First-principles data

| Compound | Space group | System | Method | Remark | Result |
|---|---|---|---|---|---|
| clean (110) surface of InP | - | Si atom (in Cl3Si; bonded to 3 Cl, and to P of the surface) of reacted SiCl4 (split into Cl3Si (on P) and Cl (on In)), areal coverage of 0.68 per square nanometer | r2SCAN ΔSCF on r2SCAN+rVV10 geometries | its lab check passed, but had no case like this; other products may be lower | E_B(Si 2p3/2) (adsorbate-free surface E_vac = 0, calibrated to one experimental line) 107.91 eV |
| hydroxyl-terminated α-Al₂O₃(0001) at a bridging OH coverage of 15.3 nm⁻² | - | C atom (in a molecule with no bond to the surface; bonded to 4 C) of intact adsorbed dicobalt hexacarbonyl tert-butylacetylene, areal coverage of 0.73 per square nanometer | r2SCAN on r2SCAN+rVV10 geometries | - | ground-state q_Bader(C) 0.13 e; QTAIM charge of C in the presence of the core hole, including the hole's charge -0.99 e; adsorbate Bader electron gain in the core-hole state (overstates charge transfer) 0.05 |
| zinc-blende ZnSe | - | zinc vacancy, lowest-energy configuration for each charge state | HSEsol | not checked against measurements | lowest diagonal component of the elastic dipole tensor in its principal axes, for charge state -1 and a Fermi level at the valence band edge (positive if it swells the crystal) -8.8 eV; median eigenvalue of P_ij for q = -1 and E_F = E_v (positive = lattice expansion) -4.0 eV; highest principal component of the elastic dipole tensor, P_max (charge state -1, Fermi level at the valence band maximum, positive for expansion of the host) -4.0 eV |
| supported Re_4 cluster on bare MgO(100) | - | lowest-lying isomer found, unreacted with the support | GGA-PBEsol | the same calculation in r2SCAN+rVV10 missed its lab check | E_b = [n E_adatom/slab − E_cluster/slab − (n − 1) E_slab]/n 3.58 eV; energy cost of splitting off one atom as an isolated adatom 5.69 eV; energy per metal atom referenced to the bulk phase of the metal 3.96 eV; E_b = (E_slab + n E_atom − E_cluster/slab)/n 4.82 eV; splitting energy into 2-atom + 2-atom adsorbed clusters 5.61 eV |
| Pca2_1 Hf₀.₅Zr₀.₅O₂(111) ferroelectric capacitor with Pt(111) electrodes under short-circuit boundary conditions | - | 6 cation planes thick, ordered alloy, fcc Pt strained to fit the film, abrupt single-domain model, polarization counted from cubic fluorite, polarized from bottom to top, with one O vacancy just above cation plane 4 from the bottom (by its place in the cubic fluorite), on a site that is threefold in the bulk, one per 45 Å², neutral cell | RPBE on r2SCAN+rVV10 geometries | not checked against measurements; an electrode reconstructed; includes a local reversal of the film's polarization; the defect may be spread over several sites; includes a change in the film far from the defect; includes a slide or shear of the stack; includes the electrode's rearranging | uncorrected vacancy formation energy referenced to O₂ at 0 K 3.46 eV |
| [TeF₅(OH)]2− in water | - | distorted octahedral, S = 0 | ωB97M-V/SMD//B3LYP-D4 with no outer waters | - | highest occupied orbital eigenvalue ε_H -9.067 eV; E_LUMO (possibly a diffuse state) 0.814 eV; continuum solvation free energy ΔG_solv -824.5 kJ mol⁻¹; total dipole moment (COM origin) 3.88 D |
| RuO₄ adsorption on GaN(0001) covered by NH₂ on 0.75 and NH₃ on 0.25 of the top Ga atoms | - | adsorbed without dissociation, 0.95/nm² | RPBE-D3//r2SCAN+rVV10 | not checked against measurements; the gap nearly closes, so it's sensitive to the cell and method; the slab has an unscreened polarization field | adsorbate binding energy E_b (more negative = stronger binding) -0.46 eV |
| amorphous In-Ga-Zn oxide (In:Ga:Zn = 1:3:2) | - | O atom (bonded to 2 Ga and 1 Zn; 3.43 Å from the defect) at an O vacancy holding one H (charge +1; as H on metal; the missing O was bonded to 2 In and 1 Ga; nearest metals In at 1.9 Å, In at 2.1 Å, Ga at 2.8 Å, Zn at 3.3 Å and Ga at 3.4 Å) | LAK on r2SCAN geometries | such values missed their lab check; a learned potential made the glass | ¹⁷O quadrupole coupling C_Q (eQV_zz/h) 5.25 MHz |
| BCl₃ adsorption on AlN(0001) covered by OH on 0.75 and H₂O on 0.25 of the top Al atoms | - | adsorbed without dissociation, 1.00/nm² | ωB97M-V//r2SCAN+rVV10 | not checked against measurements; the slab has an unscreened polarization field; the surface is metastable, as it has a lower form; a bond of the surface opens | adsorbate binding energy E_b (more negative = stronger binding) -1.78 eV |
| the aqueous reaction Si(OH)2(CH3)(OSiH3) + S(O)2(OH)(OOH) → Si(OH)2(OCH3)(OSiH3) + H2SO4 | - | undissociated molecules at 1 mol/L in pure water, no explicit solvent | r2SCAN-D4/SMD//B3LYP-D4 | checked against only a few measurements | ΔG of reaction (25 °C) -338.0 kJ mol⁻¹ |
| low quartz (silica) | - | sodium-magnesium pair (Naᵢ–Mg_Si), charge 0, spin 1/2, about C1 symmetry, nucleus: Na with 6 O at 2.19 to 2.46 Å, part of the defect, 2.46 Å from the atom with the most spin | PBEsol on HSE06 geometries | the isotropic part lacks core polarization | a_iso(²³Na) -2.69 MHz; ²³Na axial hyperfine parameter b (with A∥ = a + 2b) 0.60 MHz |
| rhombohedral lanthanum aluminate | R-3c | silver interstitial | r2SCAN with HSE06 band edges | a lower state may be missing; such peaks were too low in GaN | vertical emission energy for radiative electron capture by the +2 state 2.49 eV |
| beta-gallium oxide | - | iron-calcium pair (Fe_Ga–Ca_Ga), charge -1, spin 5/2, on the Ga site with 6 O at a mean 2.00 Å and the Ga site with 6 O at a mean 2.00 Å, about C1 symmetry, nucleus: Ga with 4 O at 1.80 to 1.86 Å, 3.33 Å from the atom with the most spin | DD-PBE0 on HSE06 geometries | - | C_Q(⁶⁹Ga) -15.2 MHz; atomic spin population (Voronoi partitioning) 0.011 electrons |
| the reaction SiH2I2* → SiH2I* + I* on Ni-terminated δ-Ni2Si(100) (axes b < a < c) precovered with 22.9 Ni per nm² | - | 1.05 nm² cell | harmonic transition-state theory on optB88-vdW//rev-vdW-DF2 | the same calculation in rev-vdW-DF2 missed its lab check on clean surfaces' barriers; the saddle is mainly another motion than the bond's breaking; further bonds break past the saddle | reactive sticking coefficient at 300 °C (log10) 0.0 |
| 4H-silicon carbide | - | fluorine-carbon pair (Fᵢ–C_Si), h configuration on the Si sublattice, M(q = 0) = 1 μ_B, M(q = -1) = 0 μ_B, with the q = -1 state metastable | r²SCAN | one charge is never the lowest (negative U); the pair isn't bound at some charges; from an extrapolated curve; such barriers missed their lab check, and real ones can be far lower | classical hole-capture energy barrier from the crossing of the configuration-coordinate curves, initial charge -1 0.53 eV |
| ordered Hf₀.₅Zr₀.₅O₂ | Pc | fluorine-fluorine pair (F_O–F_O), polar orthorhombic phase, Hf and Zr in alternate (001) planes, charge -1, spin 1/2, on the O site with 1 Hf and 2 Zr at a mean 2.11 Å and the O site with 1 Hf and 2 Zr at a mean 2.11 Å, about C1 symmetry, nucleus: Zr with 6 O at 2.09 to 2.55 Å and 1 F at 2.14 Å, 3.31 Å from the atom with the most spin | HSE | hardly checked against measurements for such a metal; this charge is never the stable one; much of the isotropic part may be the PAW potential's error; the isotropic part is numerically unsure by about 3 MHz; the orbital term is left out, and may be large; the isotropic part lacks core polarization | ⁹¹Zr principal hyperfine coupling constant of smallest magnitude -18.2 MHz; intermediate-magnitude principal value of the ⁹¹Zr hyperfine tensor -26.5 MHz; largest-magnitude principal value of the ⁹¹Zr hyperfine tensor -46.4 MHz |
| graphene with an adsorbed Zn_6 cluster | - | lowest-lying isomer found, unreacted with the support | GGA-PBEsol | the same calculation in r2SCAN+rVV10 missed its lab check; a larger cell may hold a lower, longer shape | E_b = [n E_adatom/slab − E_cluster/slab − (n − 1) E_slab]/n 0.37 eV; energy cost of splitting off one atom as an isolated adatom 0.43 eV; energy per metal atom referenced to the bulk phase of the metal 1.16 eV; E_b = (E_slab + n E_atom − E_cluster/slab)/n 0.42 eV; splitting energy into 4-atom + 2-atom adsorbed clusters 0.63 eV; splitting energy into 3-atom + 3-atom adsorbed clusters 1.10 eV |
| dissociation of adsorbed RuF4 into adsorbed RuF3 and F on the Al/Ru-terminated RuAl(110) surface | - | - | optB88-vdW//rev-vdW-DF2 | this method puts whole depositions too far uphill | Δ_rE for separately adsorbed species -0.52 eV |
| gaseous titanium tetrabromide (TiBr4) | - | Br atom (bonded to Ti; one of 4 alike), isolated gas-phase molecule | all-electron r2SCAN ΔSCF on r2SCAN+rVV10 geometries | - | Br 3d5/2 XPS chemical shift referenced to the Br atom bonded to H in the free HBr molecule -1.27 eV |
| bare W(110) | - | Cl atom (bonded to Si, and to W of the surface; one of 3 alike) of intact adsorbed SiCl4, coverage 0.88 per nm² | r2SCAN ΔSCF on r2SCAN+rVV10 geometries | its lab check passed, but had no case like this; at best metastable, as a reacted form is lower | BE(Cl 2p3/2) relative to the Fermi edge with single-line experimental calibration 200.76 eV |
| clean monoclinic HfO₂(-111) surface | - | ligand transfer O* + BBr3 → O-BBr2* + Br*, which hands Br to a top Hf atom (originally bonded to 6 O), 1.31 nm² supercell | rev-vdW-DF2//r2SCAN+rVV10 | not checked against measurements; a higher saddle may lie on the way; the saddle covers only part of the step | activation energy of the reverse reaction 0.26 eV |
| zinc-blende Si₀.₅Ge₀.₅ | F-43m | substitutional gold impurity at the silicon site, ordered compound, not a random alloy, M_tot(q = +1) = 2 μB, M_tot(q = 0) = 1 μB | HSE | the spin is unsure; a lower electronic state was found; such values missed their lab check | structural relaxation energy of the q = +1 state from the atomic positions of the q = 0 state 0.12 eV; dimensionless Huang–Rhys coupling constant S for the defect relaxing in charge state +1 from its charge 0 geometry 8.3; accepting-mode phonon energy ħΩ for charge state +1, along the +1/0 configuration coordinate 14 meV; structural relaxation energy of the q = 0 state from the atomic positions of the q = +1 state 0.12 eV; dimensionless Huang–Rhys coupling constant S for the defect relaxing in charge state 0 from its charge +1 geometry 8.3; accepting-mode phonon energy ħΩ for charge state 0, along the +1/0 configuration coordinate 14 meV |
| hexagonal lanthanum oxide | - | substitutional titanium impurity at the lanthanum site, net spin moment: 0 μB for charge -1, 1 μB for charge -2 | HISS | the spin is unsure; a lower electronic state was found; the host also self-traps holes; such values missed their lab check | full width at half maximum of the emission band at 0 K for hole capture at charge -2 0.47 eV |
| non-crystalline InGaZnO₄ | - | O atom (bonded to 1 In, 1 Ga and 1 Zn; 2.95 Å from the defect) at an O vacancy holding one H (charge -1; as H on metal; the missing O was bonded to 1 In, 2 Ga and 1 Zn; nearest metals Zn at 1.9 Å, Ga at 1.9 Å, In at 2.5 Å, Ga at 2.9 Å and Ga at 3.1 Å) | LAK on r2SCAN geometries | such values missed their lab check; a learned potential made the glass; it may ionize in a larger cell; metals trap two of the electrons, and in HSE06 such forms are almost never as stable as charge +1; includes a lasting rearrangement of the glass | ¹⁷O quadrupole coupling C_Q (eQV_zz/h) 4.86 MHz |